Simulation summary

r2SCAN predicts that a Si dangling bond (backed by two Si and one Ge, a model of the Pb1 centre) near the interface of SiO2/Si0.5Ge0.5(001) interface with the Si0.5Ge0.5 strained to Si (1.0 Å into the Si0.5Ge0.5 from interface 1, total charge 0, reaction: Si• + H2O → Si-OH + H) (remark: one path at one site in one model; the released atom ends up bonded, not free; an end point may not be fully relaxed; not checked against measurements) has an E_IS − E(DB⁰) − E(H2O, gas) of -0.33 eV and an apparent reaction barrier measured from the isolated neutral dangling bond and gaseous H2O of 1.43 eV.

transition-state theory on r²SCAN+rVV10 predicts that the reaction Zr-O + H2S → Zr-SH + H-O of one molecule with one Zr-O bond in amorphous ZrO2 (at one 1.96 Å bond picked for a low product, with the attacked Zr bonded to 6 O, and the leaving O to 2 Zr at an angle of 146° to the bond) (remark: not checked against measurements; a learned potential made the glass; other bonds change too; no tunnelling or back reaction) has a log10 of the frequency factor in s⁻¹ at 25 °C, zero-point term included of 14.8, a log10 of the frequency factor in s⁻¹ at 400 °C, zero-point term included of 13.9 and a log10 of the frequency factor in s⁻¹ at 900 °C, zero-point term included of 13.7.

r2SCAN predicts that polar orthorhombic (Pca21) ZrO2 with Sc on 12.5% of the cation sites and compensating vacancies on 3.12% of the O sites ((001) film at 0% biaxial strain, one quasi-random Zr28Sc4O62 cell, single domain, axis 1 the long one and 3 along the polarization as counted from fluorite) (remark: not checked against measurements) has a stiffness tensor element c11 of 313 GPa, a stiffness tensor element c22 of 381 GPa, a stiffness tensor element c33 of 394 GPa, a stiffness tensor element c23 of 129 GPa, a stiffness tensor element c13 of 99 GPa and a stiffness tensor element c12 of 128 GPa.

B2GP-PLYP-D3(BJ)//ωB97X-D3(BJ) gives the gas-phase ion-pair formation e⁻ + CoCp(C2Me2)(CO) → CoCp(CO)⁻ + MeC≡CMe⁺ + e⁻ (C2Me2: 2-butyne) (remark: not checked against measurements; the double hybrid and the other functionals disagree) a thermodynamic threshold (T = 0 K) of 10.86 eV.

DD-PBE0 on HSE06 geometries gives a Zn–vacancy defect pair (Zn_Al–V_O) in corundum (Al2O3) (charge +2, spin 1/2, about C1 symmetry, nucleus: O with 3 Al at 1.87 to 2.02 Å and 1 Zn at 2.00 Å, with the most spin) a ¹⁷O Fermi contact term of -32.9 MHz, a ¹⁷O anisotropic HFCC A_aniso (A∥ = A_iso + 2A_aniso) of -36.7 MHz, a ¹⁷O quadrupole coupling constant of -4.88 MHz and a local spin population from Voronoi analysis of 0.216 electrons.

LAK on r²SCAN geometries gives an O atom (bonded to 3 Ga; 3.05 Å from the defect) at an O vacancy (charge 0; the missing O was bonded to 3 Ga; nearest metals Ga at 1.6 Å, Ga at 1.6 Å, Ga at 2.7 Å, Ga at 3.1 Å and Ga at 3.6 Å) in amorphous form of Ga2O3 (remark: such values missed their lab check; a learned potential made the glass) a ¹⁷O quadrupole coupling C_Q (eQV_zz/h) of 5.85 MHz.

HSE06 on r²SCAN geometries gives an O atom (bonded to 1 In and 2 Zn; 3.70 Å from the defect) at interstitial H (charge +1; as a hydroxyl; nearest metals Zn at 2.3 Å, Zn at 2.4 Å, Zn at 2.5 Å, Zn at 2.5 Å and Zn at 2.8 Å) in amorphous InZnO_x (In/Zn = 1/5) (remark: such values missed their lab check; a learned potential made the glass) a ¹⁷O quadrupole coupling C_Q (eQV_zz/h) of 3.41 MHz.

rev-vdW-DF2 predicts that SiCl3 adsorbed on silicon-terminated IrSi(011) (lattice axes b < a < c) with a precoverage of 10.2 P per nm² (1.57 nm² surface supercell) (remark: this method missed its lab check on clean surfaces; the surface itself rearranges; an adsorbed state may be short-lived) has a formation energy (gas-phase references: HCl, SiH4, H2) of -3.01 eV and a change in adsorption energy relative to the clean surface (positive = weaker binding) of 0.92 eV.

r²SCAN+rVV10 gives the etch step (*Ge)2(*GeH)GeCl + HF(g) → (*Ge)2GeClF + *GeH2 (HF breaking the Ge-Ge dimer bond) on Ge(100)-(2×1), with one H on each dimer atom (1.28 nm² cell) (remark: not checked against measurements) an initial-state adsorption energy E_ad (negative for binding) of -0.39 eV and a product energy minus the sum of the isolated reactant energies of -0.45 eV.

a mean-field microkinetic model on optB88-vdW//rev-vdW-DF2 (worse than guessing on published processes) predicts that MoOCl4→SiHCl3→H2 thermal ALD of MoSi2 on Mo/Si-terminated tetragonal MoSi2 (110) (doses: 10 Pa for 2 s then 100 Pa for 10 s then 100 Pa for 10 s, with 5 s purges) (remark: this model missed its lab check; some by-products' volatility is assumed; no growth of MoSi2, with solid SiO2 favoured; that may be false, as this functional puts deposition too far uphill) has a net Mo growth per cycle at 100 °C of 0.00 atoms/nm² and a net Si growth per cycle at 100 °C of 0.00 atoms/nm².

LDA predicts that (Bi, Sc) co-substituted perovskite BaTiO3 (4 Bi on Ba sites and 4 Sc on Ti sites per 8 formula units) (unstressed Cc phase, one quasi-random configuration, a ≤ b ≤ c in the pseudocubic frame) (remark: not checked against measurements; includes local shifts around the defects) has an average polar displacement of Ti along a of 0.048 Å, an average polar displacement of Ti along b of 0.048 Å and a mean polar displacement Δ_Ti along c of 0.280 Å.

r2SCAN predicts that a Zn atom (bonded to 4 O; 3.81 Å from the defect) at an O vacancy (charge +2; the missing O was bonded to 3 Ga and 1 Zn; nearest metals Ga at 1.9 Å, Ga at 2.3 Å, Zn at 2.5 Å, Ga at 2.8 Å and Ga at 3.0 Å) in amorphous GaZnO_x (Ga/Zn = 5/1) (remark: such values missed their lab check; a learned potential made the glass; includes a lasting rearrangement of the glass) has a ⁶⁷Zn quadrupolar coupling constant C_Q of -20.9 MHz and an asymmetry parameter η of the electric field gradient tensor of 0.35.

r²SCAN+rVV10 gives the band of the Ga-N stretch of NH2 bonded to Ga (4 modes per cell) at the reacting site before the step N-H* + HfCl4 → N-HfCl3* + HCl on GaN(10-10), with one NH2 on each top Ga and one H on each top N (1.0 nm² cell) (remark: not checked against measurements) an I_IR per cell (E ⊥ surface) of 68 km/mol.

r2SCAN gives the F-43m phase of GaSb with Te-for-Sb substitution at 6.25% of the Sb positions (doping level 1.1×10²¹ cm⁻³) (periodic dopant array, charge state q = 0, cell fixed to the undoped r2SCAN+rVV10 lattice, no SOC) (remark: not checked against measurements) a height of the Fermi level above the conduction band bottom for rigid-band doping of the pure crystal to the same free-electron density of 0.659 eV and a g(E_F) of the undoped host in the rigid-band model at equal electron concentration of 6.5e+21 per eV per cm³.

r²SCAN+rVV10 gives a Co atom (in C11H10Co2O5; bonded to 4 C, and to 2 Pt of the surface) of the adsorbed product of the step CCTBA → CO* + C11H10Co2O5* (CCTBA dissociates at its Co-C bond) on clean Pt(111) surface (surface coverage 0.94 nm⁻²) (remark: the program warned about the relaxation's electronic state; the product may have lower forms) a min. Co-C bond distance of 1.75 Å, a largest bonded Co–C distance of 2.08 Å, a minimum adsorbate–substrate bond length d(Co–Pt) of 2.49 Å, a length of the longest bond from cobalt to surface platinum of 2.52 Å and a perpendicular height above the outermost heavy atom of the adsorbate-free substrate of 2.1 Å.

RPBE+D4 predicts that S diffusion in bulk Ir (remark: the same calculation in r2SCAN missed its lab check) has an energy of substitutional S relative to the lowest-energy S configuration there of 0.00 eV and an excess energy of the S_Ir–V_Ir defect complex over the most favorable S state there of 1.64 eV.

r2SCAN predicts that Rh on Nb's site in B-Nb2O5 (C2/c) has a minimum Rh–O interatomic distance in charge state -2 of 1.96 Å and a Δr(Rh) from the lattice site, q = -2 of 0.23 Å.

r2SCAN predicts that an O atom (bonded to 1 In and 2 Zn; 3.77 Å from the defect) at interstitial H (charge +1; as a hydroxyl; nearest metals Zn at 2.4 Å, Zn at 2.5 Å, In at 2.7 Å, In at 2.7 Å and Zn at 3.0 Å) in amorphous In-Zn oxide (In:Zn = 1:2) (remark: such values missed their lab check; a learned potential made the glass) has a ¹⁷O quadrupole coupling C_Q (eQV_zz/h) of 5.16 MHz and an asymmetry parameter η of the electric field gradient tensor of 0.34.

ωB97M-V//ωB97X-D3(BJ) predicts that gaseous Cu(acac)(C2Me2) (name: (acetylacetonato)(2-butyne)copper) has a C(2p) character of the hole left by vertical ionisation of 52 %, an O(2p) character of the hole left by vertical ionisation of 35 %, a Cu(3d) character of the hole left by vertical ionisation of 8 % and a hole-orbital RMS radius (vertical ionisation) of 1.9 Å.

rev-vdW-DF2 predicts that the band of the antisymmetric Mo-N stretch of N bonded to two C and two Mo (mixed with the skeletal bend at N bonded to two C and two Mo; one mode per cell) at the reacting site before the step NMe2* + H* → HNMe2 (earlier: HNMe2 dissociates at a bond to H) on clean Mo(110) surface (1.1 nm² supercell) (remark: such values missed their lab check in r2SCAN+rVV10) has a harmonic frequency of 397 cm⁻¹.

rev-vdW-DF2 predicts that NiCp(NO) adsorbed on Si-terminated NiSi2(111) precovered with 7.8 Cl per nm² (1.15 nm² cell) (remark: this method missed its lab check on clean surfaces; an adsorbed state may be short-lived) has an adsorption energy, with more negative values meaning stronger binding of -0.32 eV.

PBEsol predicts that the band of the bend of OH bonded to Si (mixed with the Si-O stretch of OH bonded to Si; the 2nd highest in wavenumber of 3 such; one mode per cell) at the reacting site before the step (O)2Hf(NEtMe)2* + H2O → (O)2Hf(NEtMe)(OH)* + HNEtMe (earlier: Hf(NEtMe)4 binds at O-H and loses NEtMe as HNEtMe, then the grafted group loses NEtMe as HNEtMe to another O-H) on amorphous SiO2 surface carrying 4.1 × 10¹⁴ OH/cm² (1.5 nm² supercell) (remark: not checked against measurements; one small patch, and a learned potential made the glass; rough, from few k-points) has a sum of the two in-plane components of the infrared intensity per cell of 12 km/mol.

r²SCAN-D4/SMD//B3LYP-D4 predicts that the aqueous cleavage of the Ga-O bond of GaF2(H2O)-OGa(OH)2(H2O) (a cluster model of Ga2O3) by H3PO4 (3 further explicit waters, etchant at 1 mol/L, an alternative to the lowest path found, a path on which the metal first binds the new group) (remark: this method missed its lab check; the metal has fewer neighbors than in many solids, so may react far more easily than its film; the metal may hold too few waters; ωB97M-V's barriers on metals are below measured ones; forms with a further bridge, which can be much lower, were left out) has an activation free energy at 25 °C (largest rise from the reactants or any earlier minimum) of 47.3 kJ/mol.

HSE06 gives a F–Si defect pair (F_O–Si_Hf) in monoclinic HfO2 (charge 0, spin 1/2, on the O site with 3 Hf at a mean 2.08 Å, about C1 symmetry, nucleus: O with 3 Hf at 2.08 to 2.18 Å, 2.44 Å from the atom with the most spin) an oxygen-17 hyperfine interaction tensor eigenvalue closest to zero of -56.9 MHz, a ¹⁷O principal hyperfine coupling constant (middle by magnitude) of -57.1 MHz, a ¹⁷O A-tensor eigenvalue of largest magnitude of -77.3 MHz and an A_iso^core(¹⁷O) of 4.48 MHz.